Calculated properties

We ran DFT (r2SCAN) on LiBSnO4 [I-4, No. 82] and found that its E_f is -2.17 eV atom⁻¹.
We ran SevenNet-0 (machine-learned potential) on Pt2RhZn [Pmm2, No. 25] and found that its E_f is -0.23 eV atom⁻¹.
When Zn7S4TeSe2 [Cm, No. 8] is calculated with optB88-vdW (remark: doubtful: it includes the strain energy of another functional's geometry), the E_f is -0.82 eV atom⁻¹.
We ran rVV10 on Sn4Se5Te3 [P3m1, No. 156] and found that its E_f is -0.09 eV atom⁻¹.
We ran revTPSS on MgHfPtZn [F-43m, No. 216] and found that its E_f is -0.60 eV atom⁻¹.
We ran BLYP on WPtAgAl [F-43m] and found that its E_f is 0.22 eV atom⁻¹.
We ran hybrid DFT (HSE06) on Al5N2As3 [R3m, No. 160] and found that its E_f is -0.51 eV atom⁻¹.
When Ba2SrAs2 [P-3m1] is calculated with DFT-PBEsol, the E_f is -1.05 eV atom⁻¹.
When LaMgGa2Al [I-4m2, No. 119] is calculated with DFT (r2SCAN), the E_f is -0.56 eV atom⁻¹.
We ran DFT-PBEsol on PdPtS2 [Pmmm] and found that its E_f is -0.43 eV atom⁻¹.
We ran N12 on BaInP [P3m1] and found that its E_f is -0.51 eV atom⁻¹.
We ran PET-OMat-S (machine-learned potential) on NaLiZnSiSe4 [Pc, No. 7] and found that its E_f is -0.81 eV atom⁻¹.
When CaLaRh2 [Fm-3m, No. 225] is calculated with optB88-vdW, the E_f is -0.62 eV atom⁻¹.
We ran DFT-PBEsol on K2PdPt2Te4 [Fmmm, No. 69] and found that its E_f is -0.55 eV atom⁻¹.
When BeCd2Te3 [Cmc2_1, No. 36] is calculated with optB86b-vdW (remark: doubtful: it includes the strain energy of another functional's geometry), the E_f is -0.36 eV atom⁻¹.
When TiSSe [P3m1, No. 156] is calculated with r2SCAN+D3(BJ), the E_f is -1.44 eV atom⁻¹.
We ran DFT-PBEsol on BaW2S6 [C2/m, No. 12] and found that its E_f is -0.88 eV atom⁻¹.
When TaNi2Si2 [I4/mmm, No. 139] is calculated with hybrid DFT (HSE06), the E_f is -0.57 eV atom⁻¹.
We ran DFT-PBEsol on HgCd3STe3 [Amm2, No. 38] and found that its E_f is -0.33 eV atom⁻¹.
When SrNiSi [P4/nmm, No. 129] is calculated with BEEF-vdW, the E_f is -0.47 eV atom⁻¹.
When Sr2SeTe [P4/mmm] is calculated with DFT-PBEsol, the E_f is -1.86 eV atom⁻¹.
When Mg3CdPd6Si2 [R3m, No. 160] is calculated with DFT (r2SCAN), the E_f is -0.64 eV atom⁻¹.
We ran DFT (LDA) on Sc2S2Te [P-3m1, No. 164] and found that its E_f is -1.74 eV atom⁻¹.
When ZnTlAlSeTe3 [P1, No. 1] is calculated with r2SCAN+D3(BJ)-ATM, the E_f is -0.46 eV atom⁻¹.